Simulation summary

We ran ωB97X-D3(BJ) on the gas-phase silylation In(CH3)3 + SiH2Cl2 → In(SiHCl2)(CH3)2 + CH4 and found that its entropy change of the reaction at 298 K and 1 bar is -16.5 J/(mol K) and its reaction zero-point energy change ΔE_ZPE is 5.1 kJ/mol. When AlMe3 adsorbed on α-quartz SiO2(0001) with 9.7 F per nm² (associative (non-dissociative) adsorption at 0.70 nm⁻²) is calculated with r2SCAN+rVV10 (remark: not checked against measurements; counts from the monomer, though the vapour can be largely dimers; at best metastable, as a reacted form is lower in r2SCAN+rVV10), the binding energy to the surface (negative if bound) is -0.46 eV.